Crystal  Symmetry  Case  Functional  Remark  Hole mass (harmonic mean over directions) [m_e]
ZnMgSbN$_3$  Cm, monoclinic  1/1 SL  r2SCAN meta-GGA  -  0.470
NaCuClI  P3m1  -  r2SCAN meta-GGA  doubtful  0.721
ScCsO$_2$  R$\bar{3}$m, rhombohedral  -  LDA+U+SOC  -  0.939
MgCaGeSiN$_4$  I$\bar{4}$, tetragonal  1/1 SL  optPBE-vdW  -  1.358
IrCoNb$_2$Si$_2$  P$\bar{4}$m2, tetragonal  1/1 SL  MS-B86bl  -  0.313
ordered CuAl$_{0.5}$Ga$_{0.5}$O$_2$  P2/m, monoclinic  1/1 SL  AM05  doubtful  1.155